{"formula": "clean (111) surface of rhodium", "case": "surface Rh atom (bonded to 9 Rh, and to Al of the adsorbate; level with the adsorbate-free surface's top heavy atom; one of 2 alike) beside the adsorbed product of the step AlCl3 → AlCl2* + Cl*, coverage 1.01 per nm²", "xc": "PBEsol ΔSCF on r2SCAN+rVV10 geometries", "remark": "its lab check passed, but had no case like this; the product may have lower forms", "Rh 3d5/2 binding energy (referenced to the Fermi level, calibrated to one measured line) [eV]": 306.82, "Rh 3d5/2 relative binding energy (substrate line set to zero) [eV]": -0.40}
{"formula": "O_i in a melt-quenched a-InGaZnO4 model, dT/dt = -270 K/ps during the quench", "xc": "HSE06 (relaxed in HSE06)", "remark": "a learned potential made the glass; not checked against measurements, and a related check on crystals missed", "σ[ε(0/-2)], site-to-site [eV]": 0.14, "σ[ε(0/-1)], site-to-site [eV]": 0.28, "σ[ε(-1/-2)], site-to-site [eV]": 0.26, "standard deviation across defect sites of the 0/-2 thermodynamic transition level measured from the valence band edge [eV]": 0.18, "standard deviation across defect sites of the 0/-1 thermodynamic transition level measured from the valence band edge [eV]": 0.33, "standard deviation across defect sites of the -1/-2 thermodynamic transition level measured from the valence band edge [eV]": 0.24}
{"formula": "the gas-phase reaction MoBr5 + NH3 → MoBr4(NH2) + HBr", "xc": "PBE0-D3(BJ)", "remark": "not checked against measurements", "ΔH_298K for the reaction [kJ/mol]": 1.4, "entropy of reaction at 298 K and 1 bar [J/(mol K)]": -8}
{"formula": "vacancy–substitutional complex V_Se–Ti_Mo in a freestanding 2H-MoSe2 sheet", "xc": "r2SCAN+rVV10", "remark": "not checked against measurements", "binding energy (neutral pair from neutral constituents, positive means attraction) [eV]": 0.33}
{"formula": "gaseous CH3NCHC(CH2)OH", "xc": "PBE0-D3(BJ)", "shortest C–N bond [angstrom]": 1.260, "length of the longest C-N bond [angstrom]": 1.44}
{"formula": "gas-phase reaction SiH3(NHtBu) → SiH2 + tBuNH2", "xc": "CCSD(T)//PBE0-D3(BJ)", "remark": "not checked against measurements", "HTS − H_reactants at 298 K, single step [kJ/mol]": 286.2}
{"formula": "monoclinic HfO2", "sg": "P21/c", "case": "Nb on Hf's site next to a vacancy of O, on the O site with 3 Hf neighbours at a mean 2.08 Å, net spin 1 μB at charge +2 and 0 μB at charge +1", "xc": "HISS + one-dimensional multiphonon theory with HSE06 coupling", "remark": "a lower electronic state was found; from an extrapolated curve; other routes probably dominate; depends on where the coupling is taken; such values missed their lab check badly, and real capture can be far faster", "direct MPE electron capture cross section at 300 K (initial charge +2) [cm²]": 2.1e-16}
{"formula": "α-quartz SiO2(0001) with 9.7 F per nm²", "case": "etch step (*O)2SiF2 + ClF3(g) → (*O)SiF3 + *OClF2 (ClF3 breaking the Si-O back bond), 1.44 nm² cell", "xc": "r2SCAN+rVV10", "remark": "not checked against measurements; other bonds change too", "reaction energy with the separated reactants as the zero of energy [eV]": 0.40}